DFT results

| compound | case | theory | remark | result |
|---|---|---|---|---|
| fluorine–iron neutral-atom pair in isolation | head-on impact, CM-frame energies, lowest electronic state obtained | scalar-relativistic MP2 | not checked against measurements | distance of closest approach (at 1000 eV) 0.3916 Å; distance of closest approach (at 3000 eV) 0.2454 Å |
| an isolated pair of neutral H and F atoms | lowest electronic state found, head-on collision, by centre-of-mass energy | scalar-relativistic ωB97M-V | not checked against measurements | distance of closest approach (at 1000 eV) 0.0823 Å |
| an isolated pair of neutral Se and Bi atoms | lowest electronic state found, head-on collision, by centre-of-mass energy | scalar-relativistic LDA | not checked against measurements; lacks spin-orbit coupling, which matters here | distance of closest approach (at 1 eV) 1.886 Å; distance of closest approach (at 3 eV) 1.825 Å; distance of closest approach (at 10 eV) 1.682 Å; distance of closest approach (at 30 eV) 1.477 Å; distance of closest approach (at 100 eV) 1.202 Å |
| molybdenum–tin neutral-atom pair in isolation | head-on impact, CM-frame energies, lowest electronic state obtained | scalar-relativistic r²SCAN | not checked against measurements | distance of closest approach (at 1 eV) 2.061 Å; distance of closest approach (at 3 eV) 1.947 Å; distance of closest approach (at 10 eV) 1.747 Å; distance of closest approach (at 30 eV) 1.513 Å; distance of closest approach (at 100 eV) 1.213 Å; distance of closest approach (at 300 eV) 0.946 Å |
| phosphorus–niobium neutral-atom pair in isolation | head-on impact, CM-frame energies, lowest electronic state obtained | scalar-relativistic MP2 | not checked against measurements | distance of closest approach (at 3000 eV) 0.3549 Å |
| yttrium–lutetium neutral-atom pair in isolation | head-on impact, CM-frame energies, lowest electronic state obtained | scalar-relativistic MP2 | not checked against measurements | distance of closest approach (at 1 eV) 2.091 Å; distance of closest approach (at 30 eV) 1.449 Å; distance of closest approach (at 100 eV) 1.169 Å; distance of closest approach (at 300 eV) 0.929 Å; distance of closest approach (at 1000 eV) 0.689 Å |
| selenium–bromine neutral-atom pair in isolation | head-on impact, CM-frame energies, lowest electronic state obtained | scalar-relativistic CCSD(T) | not checked against measurements | distance of closest approach (at 1 eV) 1.820 Å; distance of closest approach (at 3 eV) 1.737 Å; distance of closest approach (at 10 eV) 1.576 Å; distance of closest approach (at 30 eV) 1.365 Å; distance of closest approach (at 100 eV) 1.088 Å; distance of closest approach (at 300 eV) 0.834 Å |
| argon–vanadium neutral-atom pair in isolation | head-on impact, CM-frame energies, lowest electronic state obtained | scalar-relativistic ωB97M-V | not checked against measurements | distance of closest approach (at 1000 eV) 0.476 Å; distance of closest approach (at 3000 eV) 0.3141 Å |
| hydrogen–copper neutral-atom pair in isolation | head-on impact, CM-frame energies, lowest electronic state obtained | scalar-relativistic Hartree-Fock | not checked against measurements | distance of closest approach (at 1 eV) 1.088 Å; distance of closest approach (at 3 eV) 0.979 Å; distance of closest approach (at 10 eV) 0.797 Å; distance of closest approach (at 30 eV) 0.605 Å; distance of closest approach (at 100 eV) 0.4186 Å; distance of closest approach (at 300 eV) 0.2813 Å |
| an isolated pair of neutral F and Cr atoms | lowest electronic state found, head-on collision, by centre-of-mass energy | scalar-relativistic ωB97M-V | not checked against measurements | distance of closest approach (at 1000 eV) 0.3869 Å; distance of closest approach (at 3000 eV) 0.2396 Å |
| helium–hafnium neutral-atom pair in isolation | head-on impact, CM-frame energies, lowest electronic state obtained | scalar-relativistic r²SCAN | not checked against measurements; lacks spin-orbit coupling, which matters here | distance of closest approach (at 1 eV) 1.730 Å; distance of closest approach (at 3 eV) 1.450 Å; distance of closest approach (at 10 eV) 1.177 Å; distance of closest approach (at 30 eV) 0.925 Å; distance of closest approach (at 100 eV) 0.662 Å |
| neon–germanium neutral-atom pair in isolation | head-on impact, CM-frame energies, lowest electronic state obtained | scalar-relativistic ωB97M-V | not checked against measurements | distance of closest approach (at 1 eV) 1.916 Å; distance of closest approach (at 3 eV) 1.634 Å; distance of closest approach (at 10 eV) 1.341 Å; distance of closest approach (at 30 eV) 1.101 Å; distance of closest approach (at 100 eV) 0.863 Å; distance of closest approach (at 300 eV) 0.644 Å |
| an isolated pair of neutral Ni and Cs atoms | lowest electronic state found, head-on collision, by centre-of-mass energy | scalar-relativistic r²SCAN | not checked against measurements | distance of closest approach (at 1000 eV) 0.634 Å; distance of closest approach (at 3000 eV) 0.4551 Å |
| fluorine–iodine neutral-atom pair in isolation | head-on impact, CM-frame energies, lowest electronic state obtained | scalar-relativistic r²SCAN | not checked against measurements | distance of closest approach (at 1 eV) 1.513 Å; distance of closest approach (at 3 eV) 1.454 Å; distance of closest approach (at 10 eV) 1.330 Å; distance of closest approach (at 30 eV) 1.164 Å; distance of closest approach (at 100 eV) 0.945 Å; distance of closest approach (at 300 eV) 0.716 Å |
| selenium–strontium neutral-atom pair in isolation | head-on impact, CM-frame energies, lowest electronic state obtained | scalar-relativistic MP2 | not checked against measurements | distance of closest approach (at 3000 eV) 0.4379 Å |
| an isolated pair of neutral La and Os atoms | lowest electronic state found, head-on collision, by centre-of-mass energy | scalar-relativistic MP2 | not checked against measurements; lacks spin-orbit coupling, which matters here | distance of closest approach (at 100 eV) 1.230 Å; distance of closest approach (at 300 eV) 1.010 Å |
| neon–palladium neutral-atom pair in isolation | head-on impact, CM-frame energies, lowest electronic state obtained | scalar-relativistic Hartree-Fock | not checked against measurements | distance of closest approach (at 1 eV) 2.031 Å; distance of closest approach (at 3 eV) 1.730 Å; distance of closest approach (at 10 eV) 1.448 Å; distance of closest approach (at 30 eV) 1.201 Å; distance of closest approach (at 100 eV) 0.933 Å; distance of closest approach (at 300 eV) 0.697 Å |
| beryllium–krypton neutral-atom pair in isolation | head-on impact, CM-frame energies, lowest electronic state obtained | scalar-relativistic PBE0 | not checked against measurements | distance of closest approach (at 1000 eV) 0.3338 Å; distance of closest approach (at 3000 eV) 0.1957 Å |
| phosphorus–silver neutral-atom pair in isolation | head-on impact, CM-frame energies, lowest electronic state obtained | scalar-relativistic MP2 | not checked against measurements | distance of closest approach (at 1000 eV) 0.546 Å; distance of closest approach (at 3000 eV) 0.3723 Å |
| rhodium–barium neutral-atom pair in isolation | head-on impact, CM-frame energies, lowest electronic state obtained | scalar-relativistic MP2 | not checked against measurements; far from CCSD(T), as second order isn't enough | distance of closest approach (at 1 eV) 1.756 Å; distance of closest approach (at 3 eV) 1.709 Å; distance of closest approach (at 10 eV) 1.602 Å |
| silicon–argon neutral-atom pair in isolation | head-on impact, CM-frame energies, lowest electronic state obtained | scalar-relativistic CCSD(T) | not checked against measurements | distance of closest approach (at 1 eV) 2.129 Å; distance of closest approach (at 3 eV) 1.825 Å; distance of closest approach (at 10 eV) 1.509 Å; distance of closest approach (at 30 eV) 1.240 Å; distance of closest approach (at 100 eV) 0.942 Å; distance of closest approach (at 300 eV) 0.651 Å |
| an isolated pair of neutral F and Ni atoms | lowest electronic state found, head-on collision, by centre-of-mass energy | scalar-relativistic LDA | not checked against measurements | distance of closest approach (at 1 eV) 1.246 Å; distance of closest approach (at 3 eV) 1.209 Å; distance of closest approach (at 10 eV) 1.117 Å; distance of closest approach (at 30 eV) 0.975 Å; distance of closest approach (at 100 eV) 0.765 Å; distance of closest approach (at 300 eV) 0.570 Å |
| yttrium–osmium neutral-atom pair in isolation | head-on impact, CM-frame energies, lowest electronic state obtained | scalar-relativistic MP2 | not checked against measurements | distance of closest approach (at 300 eV) 0.942 Å; distance of closest approach (at 1000 eV) 0.707 Å |
| arsenic–indium neutral-atom pair in isolation | head-on impact, CM-frame energies, lowest electronic state obtained | scalar-relativistic CCSD(T) | not checked against measurements | distance of closest approach (at 1 eV) 1.968 Å; distance of closest approach (at 3 eV) 1.840 Å; distance of closest approach (at 10 eV) 1.628 Å; distance of closest approach (at 30 eV) 1.391 Å; distance of closest approach (at 100 eV) 1.123 Å; distance of closest approach (at 300 eV) 0.896 Å |